rhombohedral intermetallic Ta₂W₂Mo (No. 166), (101̄1) slab, 11.3 Å thick layer | EAM (force field) | specific surface energy: 2.93 J m⁻²
V3W2Al (P4/mmm), (101) surface, 11.7 Å film | DFT (r2SCAN) | specific surface energy: 3.17 J m⁻²